First-principles data

Within DFT (PBEsol), the band of the bend of OH bonded to two Al and Hf (mixed with the bend of OH bonded to two Al; the highest in wavenumber of 3 such; one mode per cell) at the reacting site after the step O-H* + O-HfCl3* → (O)2HfCl2* + HCl (earlier: HfCl4 binds at O-H and loses Cl as HCl) on hydroxylated α-Al2O3(0001) (15.3 bridging OH/nm²) (1.4 nm² supercell) (remark: not checked against measurements; the product may have lower forms) is found to have a per-cell infrared absorption intensity for light polarized normal to the surface of 130 km/mol.

Within r2SCAN meta-GGA, the monoclinic (P21/c) phase of ZrO2 doped with Ce at 6.25% of cation sites in a planar arrangement filling adjacent cation layers in sequence, perpendicular to the polar phase's c axis (fully relaxed Zr30Ce2O64 supercell) (remark: not checked against measurements) is found to have an E − E_Pca2_1 of -35.4 meV per formula unit.

Within HSE06 on r²SCAN+rVV10 geometries, Al-doped rutile TiO2 with 4 Al replacing Ti and 2 O vacancies per 16 formula units (energetically preferred among sampled configurations, mechanically free) (remark: not checked against measurements) is found to have an energy relative to 0.75 rutile TiO2 + 0.125 corundum Al2O3 of 140.5 meV per formula unit.

The initial uptake of RuO4 after the inhibitor pyrrole (100 Pa; a layer with a one-molecule gap in each cell wherever it stays) on bare TiN(100) surface relative to an amorphous Si3N4 surface with NH2 and NH densities of 4.3 and 4.3 nm⁻² (P_prec = 10 Pa) was studied in transition-state theory on optB88-vdW//r²SCAN+rVV10 (no better than guessing on published processes) (remark: r2SCAN+rVV10 missed its lab check on sticking probabilities; first steps on ideal surfaces, not a film's selectivity; one patch of a glass that a learned potential made; the slab has a lower form; this approach missed its lab check on selectivity; uptake on Si3N4 is rough; uptake on TiN(100) may be too high), where its decades of uptake selectivity, TiN(100) over Si3N4, at 150 °C equals 7.9 and its decades of uptake selectivity, TiN(100) over Si3N4, at 250 °C equals 7.3.

Within r2SCAN meta-GGA, an O atom (bonded to 2 Ga; 3.14 Å from the defect) at an O vacancy holding one H (charge -1; as H on metal; the missing O was bonded to 3 Ga; nearest metals Ga at 1.5 Å, Ga at 1.7 Å, Ga at 1.9 Å, Ga at 3.3 Å and Ga at 3.5 Å) in amorphous Ga-Zn oxide (Ga:Zn = 5:1) (remark: not checked against measurements; a learned potential made the glass; metals trap two of the electrons, and in HSE06 such forms are almost never as stable as charge +1; without the cell's charged background, about 0.2 eV higher per unit of positive charge; with the core hole its sign may differ) is found to have an initial-state O 1s core-level shift (CLS) from the mean O binding energy in the defect-free film of -0.84 eV and an initial-state O 1s core-level binding energy shift relative to the same atom in the defect-free structure of 0.07 eV.

Within r2SCAN meta-GGA, an O atom (bonded to 1 In and 2 Ga; 3.19 Å from the defect) at interstitial H (charge -1; as a hydroxyl; nearest metals Zn at 2.5 Å, In at 2.7 Å, In at 2.7 Å, Ga at 2.9 Å and Ga at 3.6 Å) in low-density a-InGaZnO4 (ρ = 4.75 g/cm³) (remark: such values missed their lab check; a learned potential made the glass; it may ionize in a larger cell; metals trap two of the electrons, and in HSE06 such forms are almost never as stable as charge +1) is found to have a ¹⁷O quadrupolar coupling constant C_Q of 4.20 MHz and a η (EFG) of 0.67.

Within optB88-vdW//r²SCAN+rVV10, the reaction Mo(CO)6 → MoC6O6(NH2)* (in which the surface's Si-N bond parts, with what it took from the surface in brackets) at a full inhibitor layer of 1,2,4-triazole (bound by triazole + NH2* → C2H2N3* + NH3; 3.4 per nm²), less one molecule per cell, on amorphous Si3N4 with 4.3 NH2 and 4.3 NH per 100 Å² of surface (1.16 nm² surface unit cell) (remark: not checked against measurements; its edge-sharing tetrahedra may be unusually reactive; one patch of a glass that a learned potential made; the slab has a lower form) is found to have a transition-state energy referenced to the reactants at infinite separation of 1.26 eV, an E_TS − E_IS, with the adsorbed state as initial state (IS) of 2.13 eV, a change in transition-state energy due to the inhibitor (inhibited − uninhibited, most favorable site on each) of 0.35 eV and a reaction energy from the separated reactants to the adsorbed products of -0.43 eV.

the gas-phase protolysis Ni(tmeda)Cl2 + HI → Ni(tmeda)ClI + HCl (tmeda: tetramethylethylenediamine) was studied in transition-state theory with Eckart tunneling on ωB97M-V//ωB97X-D3(BJ) (remark: this method missed its lab check on rates), where its log10(k_∞/cm³ molecule⁻¹ s⁻¹) at 100 °C equals -14.1, its log10(k_∞/cm³ molecule⁻¹ s⁻¹) at 200 °C equals -14.1, its log10(k_∞/cm³ molecule⁻¹ s⁻¹) at 300 °C equals -14.0 and its log10(k_∞/cm³ molecule⁻¹ s⁻¹) at 400 °C equals -14.0.

Within LAK on r²SCAN geometries, an In atom (neighbours O at 2.05, 2.09, 2.14 and 2.20 Å; H at 1.85 Å; nearest metal In at 3.08 Å; 1.85 Å from the defect) at interstitial H (charge -1; as H on metal; nearest metals In at 1.9 Å, In at 2.1 Å, In at 2.9 Å, In at 3.0 Å and Zn at 3.4 Å) in amorphous mixed oxide of indium, gallium and zinc in the atomic proportions 4:1:1 (remark: such values missed their lab check, which had only other elements; a learned potential made the glass; usually not the lowest form at this charge) is found to have a C_Q (e²qQ/h) of ¹¹⁵In of 243 MHz and a η (EFG) of 0.37.

Within transition-state theory on rev-vdW-DF2//r²SCAN+rVV10, the reaction Si2H6(g) + H* → Si2H5* + H2(g) (exchange with a surface group; the molecule's Si atom gives one of its own H atoms to the leaving group, and takes the surface's) at a surface Si atom on H-terminated Si(001)-(2×1) (surface cell area 2.36 nm²) (remark: not checked against measurements) is found to have a log10 of the rate coefficient in s⁻¹ for crossing the barrier out of the adsorbed state at 800 °C of 4.5.

Within r²SCAN+rVV10, hexagonal wurtzite AlN with 8.33% anion-site P doping (fully relaxed Al48P4N44 supercell) is found to have an average Born effective charge of Al perpendicular to the c axis of 2.55 e, a mean Born dynamical charge of Al along [0001] or [001] (c axis) of 2.75 e, an average Born effective charge of N perpendicular to the c axis of -2.64 e, a mean Born dynamical charge of N along [0001] or [001] (c axis) of -2.78 e, an average Born effective charge of P perpendicular to the c axis of -1.67 e and a mean Born dynamical charge of P along [0001] or [001] (c axis) of -2.40 e.

gaseous BH3(NHMe2) (name: (dimethylamine)trihydridoboron) was studied in ωB97M-V without VV10//ωB97X-D3(BJ), where its permanent electric dipole moment equals 5.17 D.

Within harmonic transition-state theory on RPBE//rev-vdW-DF2, SiClF2(ads) → SiClF(ads) + F(ads) on tetragonal MoSi2(110) (Mo/Si termination) is found to have a log10 of the forward rate coefficient in s⁻¹ at 200 °C of 4.8, a log10 of the forward rate coefficient in s⁻¹ at 300 °C of 6.2, a log10 of the forward rate coefficient in s⁻¹ at 400 °C of 7.2 and a log10 of the reverse reaction rate per site in s⁻¹ at unit coverages and 300 °C of 11.0.

Within r²SCAN on r²SCAN+rVV10 geometries, intact adsorbed ClF3 on amorphous SiO2 surface with OH at an areal density of 4.1 nm⁻² (adsorbed at a surface density of 0.69 × 10¹⁴ per cm²) (remark: one small patch, and a learned potential made the glass; the surface is metastable, as it has a lower form) is found to have a change in the vacuum energy level from the adsorbate-free to the adsorbate-covered surface of 0.11 eV.

a single Zn dopant replacing a host atom 4.4 Å under the Ir(111) surface was studied in BEEF-vdW on rescaled rev-vdW-DF2 geometries (remark: the same calculation in rev-vdW-DF2 missed its lab check on pure metals), where its formation energy of substitutional Zn on the Ir site (referenced to the elemental solids) equals 0.15 eV.

an isolated Co adatom on a pseudomorphic Pd monolayer on Ru(0001) was studied in r²SCAN+rVV10 (remark: this method missed its lab check on metal adatoms; the added element's arrangement is assumed), where its E_ad, free-atom reference (negative for exothermic adsorption) equals -3.269 eV.

Within r²SCAN+rVV10, cerium-doped tetragonal-phase HfO2 (P42/nmc), doping level 12.5% of cation sites (coherent with the (001) plane of the polar phase at +2% biaxial strain, in its own most stable orientation, one SQS supercell (Hf28Ce4O64)) (remark: this method missed its lab check; the tetragonal cell is distorted, and is tetragonal only on average) is found to have a mean static k value at fixed strain of 19.1, a static permittivity normal to the film at fixed strain, with its fourfold axis in the film's plane of 20.6, a smallest principal component of the clamped static dielectric tensor of 15.0, an intermediate principal static dielectric constant (strain-clamped) of 20.5 and a largest eigenvalue of the static dielectric tensor at fixed strain of 21.7.

Within HSE06 hybrid DFT, the hydrogen interstitial (H_i) in the vicinity of the Si(001)–SiO2 interface (structural model 2) (0.1 Å into Si, measured from interface 2, 2 Si bonds (q = +1), 1 Si bonds (q = -1)) (remark: one site in one model) is found to have a total spin magnetisation in charge state +1 of 0.00 μB, a d(H–Si), shortest bond of the H atom, q = +1 of 1.646 Å and an IAO-based partial atomic charge on H at total charge +1 of -0.19 e.

The ligand transfer F* + SiCl2(CH3)2 → Cl* + SiFCl(CH3)2, which hands Cl to a top Y atom (originally bonded to 3 O and 3 F) on fluorinated bixbyite Y2O3(111), with 3.1 F per nm² (1.94 nm² cell) was studied in ωB97M-V//r²SCAN+rVV10 (remark: not checked against measurements), where its reactant adsorption energy before reaction (negative means binding) equals -0.81 eV, its reaction energy ΔE = E(separated products) − E(separated reactants) equals -0.48 eV, its E(adsorbed products) − E(separated reactants) equals -1.40 eV and its product desorption energy equals 0.92 eV.

The reaction Hf(NMe2)4 → HfC8H24N4(H)* (in which the surface's O-H bond parts, with what it took from the surface in brackets; Hf(NMe2)4 = tetrakis(dimethylamido)hafnium) at a full inhibitor layer of benzenethiol (bound by PhSH + OH* → C6H5S* + H2O; 4.2 per nm²) on a-HfO2 slab with 6.7 surface OH per nm² (1.19 nm² surface unit cell) was studied in HSE06-D3(BJ)//r²SCAN+rVV10 (remark: not checked against measurements; an unconfirmed saddle; one patch of a glass that a learned potential made; other bonds change too), where its transition-state energy referenced to the reactants at infinite separation equals 1.70 eV, its E_TS − E_IS, with the adsorbed state as initial state (IS) equals 2.53 eV and its change in transition-state energy due to the inhibitor (inhibited − uninhibited, most favorable site on each) equals 4.18 eV.

Within rev-vdW-DF2, a single Nb dopant replacing a host atom 2.1 Å under the Mo(110) surface is found to have a height h of Nb above the top atoms of the bare surface of -2.12 Å, a Nb displacement from the ideal lattice site of 0.00 Å, a d_min(Nb–Mo) of 2.68 Å, an atoms-in-molecules (AIM) charge of niobium of 0.59 e and a greatest distance moved by a host atom of 0.04 Å.

the aqueous cleavage of the Si-Si bond of Si(BH3⁻)(SiH3)(OH)-SiH3 (a cluster model of silicon with boron) by HF (3 more waters included explicitly, 1 mol dm⁻³ etchant, proceeds directly with no adduct) was studied in LC-ωPBE-D3(BJ)/SMD//B3LYP-D4 (remark: this method missed its lab check), where its Gibbs free energy of association of the separated reactants into the reactant complex at 25 °C equals 16.5 kJ/mol, its Gibbs energy of the first transition state relative to the separated reactants (Si-F forms, Si-Si breaks and 2 H transfers, 25 °C) equals 117.0 kJ/mol, its G(intermediate) − G(separated reactants) at 25 °C (bond broken, new group on the center) equals 82.2 kJ/mol and its Gibbs energy ΔG of the post-reactive complex relative to the reactants at infinite separation (25 °C) equals -81.9 kJ/mol.

the Sc–Sr pair (neutral atoms, isolated) (zero of energy at infinitely separated atoms, lowest electronic state obtained) was studied in scalar-relativistic LDA (remark: not checked against measurements), where its interaction energy ΔE_int at 1.2 Å equals 59.12 eV, its interaction energy ΔE_int at 1.3 Å equals 39.91 eV, its interaction energy ΔE_int at 1.4 Å equals 26.95 eV, its interaction energy ΔE_int at 1.5 Å equals 18.14 eV, its interaction energy ΔE_int at 1.6 Å equals 12.13 eV and its interaction energy ΔE_int at 1.8 Å equals 5.320 eV.

Within HSE06 hybrid DFT, a substitutional magnesium impurity at the hafnium site (Mg_{Hf}) in 1T-hafnium disulfide (Δμ_i = 0 for all elements, relative to the elemental phases) (remark: a hybrid suits this metal reservoir poorly; not checked against measurements) is found to have a defect formation energy E^f for a mid-gap Fermi level of 3.48 eV, a most stable charge state with the Fermi level at midgap of -2 e, a formation energy at the VBM for charge state 0 of 4.29 eV and a formation energy at the VBM for charge state -2 of 5.31 eV.

a regular Hf-O bond near the interface of HfO2/nitrided SiO2 on Si(001) (1.1 Å into the amorphous SiO2 from interface 2, the first interface of SiO2 with HfO2, total charge 0, reaction: Hf-O + H2O → Hf-OH + H-O) was studied in RPBE (remark: one path at one site in one model; no saddle lies above both ends; not checked against measurements), where its forward barrier height equals 2.39 eV.

Ni3Sn4 (C2/m) (r2SCAN-relaxed structure, b < c < a) was studied in HSE06 + Boltzmann transport with a constant mean free path (remark: not checked against measurements), where its three-axis average of the transverse orbital MR at a field-mean free path product of 100 T nm equals 1.6 %, its three-axis average of the transverse orbital MR at a field-mean free path product of 1000 T nm equals 45 %, its orbital Δρ/ρ (B ∥ I, three-axis average, Bℓ = 100 T nm) equals 0.88 % and its orbital Δρ/ρ (B ∥ I, three-axis average, Bℓ = 1000 T nm) equals 24 %.

Within RPBE, diffusion of the Al self-interstitial along the coincidence interface of Al-terminated θ-CuAl2(001) with TiN(001) (matched at 1:4 surface cells, rotated by 0°, TiN strained by 0.3% and 0.3%) (remark: the same calculation in r2SCAN missed its lab check; an idealized interface; the defect's lowest form includes an antisite, and might come apart) is found to have an E_m along [010] of 0.26 eV, an E_m along [-100] of 0.26 eV, a lowest-direction migration energy relative to bulk of -0.46 eV and a migration barrier in the easiest direction minus the bulk's, plus the segregation energy of -1.40 eV.

Within rev-vdW-DF2, an adlayer of TaCp on Al-terminated Al3Ta(110) (1.4 nm² surface supercell) is found to have a WF at 0.7 per nm² of 3.87 eV, a layer-averaged Bader charge of the adsorbates at a surface density of 0.7 nm⁻² of -0.41 e, a WF at 1.4 per nm² of 3.67 eV, a layer-averaged Bader charge of the adsorbates at a surface density of 1.4 nm⁻² of -0.16 e, a WF at 2.9 per nm² of 3.61 eV and a layer-averaged Bader charge of the adsorbates at a surface density of 2.9 nm⁻² of -0.24 e.

an unsupported 8-cation-layer ZrO2 (110) slab cleaved from the monoclinic P21/c phase (HF uptake: 3 per 39 Å² per face) was studied in one-shot HSE06 on r²SCAN+rVV10 orbitals and geometries (remark: not checked against measurements; sensitive to the arrangement of H; the k-mesh can miss a band edge), where its mean IE of the two faces equals 8.78 eV, its E_ea averaged over the two sides equals 3.27 eV and its calculated band gap E_g (counting any surface states) equals 5.51 eV.

Within HSE06 hybrid DFT, LuRuB2 (Pnma) (r2SCAN-relaxed structure, b < a < c) is found to have a ballistic conductance per unit area across the (001) plane of 0.298 ×10¹⁵ S/m², a ballistic conductance per unit area across the (100) plane of 0.283 ×10¹⁵ S/m², a ballistic conductance per unit area across the (010) plane of 0.302 ×10¹⁵ S/m², a ballistic conductance per unit area across the (110) plane of 0.287 ×10¹⁵ S/m², a ballistic conductance per unit area across the (101) plane of 0.285 ×10¹⁵ S/m² and a ballistic conductance per unit area across the (011) plane of 0.301 ×10¹⁵ S/m².

Within r²SCAN+rVV10, Cr adatom on a free-standing 1H-WS2 monolayer with two neighbouring V_S2 column vacancies, top and bottom S missing in each (at its adsorption site) (remark: this method missed its lab check) is found to have a distance from the sheet's mid-plane of 2.09 Å.

An O atom (bonded to 4 In at 2.14 to 2.27 Å) in amorphous mixed oxide of indium, gallium and zinc in the atomic proportions 5:1:3 (pristine, quenched model 3) was studied in LAK on r²SCAN geometries (remark: such values missed their lab check; a learned potential made the glass), where its ¹⁷O quadrupolar coupling constant C_Q equals 0.50 MHz.